Calculated properties

Task: estimate the r²SCAN+rVV10 shifted to the HSE06 gap result for AuAlTe2 (gold aluminum telluride) (I-42m, No. 121).
Answer: refractive index at 589 nm (E ⊥ c) 3.30 and n_c(589 nm) 3.14

Task: estimate the r²SCAN+rVV10 shifted to the HSE06 gap result for Sr6SbP3 (P21/m).
Answer: real part of the refractive index for E ∥ b at 589 nm 3.07, RI at 589 nm (25° from the c axis) 3.36 and refractive index n at 42° from [100] (λ = 589 nm) 3.65